DFT results

| compound | symmetry | functional | remark | result |
|---|---|---|---|---|
| AlSn<sub>2</sub>Y<sub>5</sub> | I4/mcm | r²SCAN | - | resistivity times mean free path along worst axis 43.9 ×10⁻¹⁶ Ω m²; spin polarisation of current -2 % |
| Cs2KPuCl6 | P21/c | r2SCAN+U | - | other spins edge below the valence band top 1.99 eV; other spins edge above the conduction band bottom 1.68 eV |
| Ag<sub>5</sub>F<sub>2</sub>Se<sub>2</sub> | C2/m | r²SCAN | - | volume 20.3 Å³/atom |
| Zr2PdPt9 | P4/mmm | r²SCAN | - | mean Bader charge (Zr) 1.95 e; mean Bader charge (Pd) 0.12 e; mean Bader charge (Pt) -0.45 e |
| CoPtRh | C2/m | r²SCAN | - | net moment 1.15 μB/atom |
| TbPO4 | P21/c | r²SCAN | 4f levels left out | gap slope with pressure 25.9 meV/GPa; calculated gap slope with log volume -3.58 eV; calculated least direct gap slope with log volume -4.03 eV; hydrostatic bulk modulus 138 GPa |
| HfO<sub>6</sub>RaSrZr | P2<sub>1</sub>/m | r²SCAN | - | nearest neighbours (Hf–O) 2.05 Å; nearest neighbours (Zr–O) 2.06 Å; nearest neighbours (Sr–O) 2.62 Å; nearest neighbours (Ra–O) 2.83 Å |
| AlCoS<sub>7</sub>Sm<sub>3</sub> | P6<sub>3</sub> | r²SCAN | - | electrons per atom (filled shells, Sm 5d) 1.8; electrons per atom (filled shells, Co 3d) 7.4; band centre from the valence band top (filled shells, Co 3d) -2.45 eV; electrons per atom (filled shells, Al 3p) 1.6; electrons per atom (filled shells, S 3p) 4.8; band centre from the valence band top (filled shells, S 3p) -2.53 eV |